First-principles data

PET-OMat-S (machine-learned potential) run on Sr₂AgAuO₄ (C2/m, No. 12), under biaxial strain of -0.5% in the (100) plane (remark: without LO-TO splitting) finished: highest optical phonon frequency at Γ = 538 cm⁻¹
r2SCAN run on Ir4P4TeSe3 (R3), on the lattice of Ir4As4TeSe3 (remark: without LO-TO splitting) finished: highest optical phonon frequency at Γ = 388 cm⁻¹
r2SCAN run on ordered ZrTaSi₀.₅Ge₀.₅ (Imma, No. 74), under biaxial strain of +1% in the (001) plane (remark: without LO-TO splitting) finished: highest optical phonon frequency at Γ = 343 cm⁻¹
SevenNet-l3i5 (machine-learned potential) run on ordered In₀.₂₅Ga₀.₅Al₀.₂₅Sb (P4̄2m, No. 111) (remark: without LO-TO splitting) finished: highest optical phonon frequency at Γ = 263 cm⁻¹
LDA run on TiV₄W (F4̄3m, No. 216), under biaxial strain of +2% in the (001) plane (remark: without LO-TO splitting) finished: highest optical phonon frequency at Γ = 404 cm⁻¹
PET-MAD-S 1.6 (machine-learned potential) run on L12 Ni₃Sn, under biaxial strain of +1.5% in the (001) plane (remark: without LO-TO splitting) finished: highest optical phonon frequency at Γ = 248 cm⁻¹
PBEsol run on ordered K₁.₅Na₀.₅S₂O₅ (Pm, No. 6) (remark: without LO-TO splitting) finished: highest optical phonon frequency at Γ = 1156 cm⁻¹
HSE06 run on PtAgCu2 (Cmmm) (remark: without LO-TO splitting) finished: highest optical phonon frequency at Γ = 224 cm⁻¹